Task: estimate the r2SCAN result for La2Mn3Ni4Ga3 in P6/mmm.
Answer: net spin moment 0.0 μB/atom

Task: estimate the r²SCAN+rVV10 result for orthorhombic Mg5CBi2 in Pnma.
Answer: mass per unit volume 5.48 g/cm³, energy relative to competing phases 36 meV per atom and energy of cohesion 2.89 eV/atom

Q: What does r2SCAN give for trigonal strontium gallium silicide Sr2Ga3Si4 in P-3m1?
A: The mass per unit volume is 3.75 g/cm³, the energy relative to competing phases is 110 meV per atom, the energy of cohesion is 3.72 eV/atom and the DOS at E_F is 0.25 per eV per atom.

Task: estimate the AFQMC on cohesion (against r²SCAN) result for kesterite Cu2ZnGeS4 in I-4.
Answer: AFQMC correction to the cohesive energy 0.00 eV/atom

Q: What does r2SCAN give for orthorhombic Nb-Co-Pd compound NbCoPd7 in Imm2 (remark: the magnetic order is undecided)?
A: The largest site-resolved magnetic moment is 2.12 Bohr magnetons, the J_s is 0.00 T, the absolute spin polarisation at the Fermi level is 0.00 % and the energy of the lowest non-ferromagnetic order relative to the ferromagnetic state is -3 meV per magnetic atom.

Q: What does r2SCAN give for orthorhombic Y-Ru-Al compound Y2Ru2Al in Immm?
A: The mass per unit volume is 6.75 g/cm³, the energy relative to competing phases is -10 meV per atom, the energy of cohesion is 5.39 eV/atom and the DOS at E_F is 0.68 per eV per atom.

Task: estimate the r²SCAN+U result for monoclinic gallium molybdenum oxide Ga3MoO6 in Cm.
Answer: compression modulus 173 GPa

Task: estimate the r²SCAN+rVV10 result for orthorhombic K5NaHg3PbSn2 in Ama2.
Answer: V/N 35 A^3/atom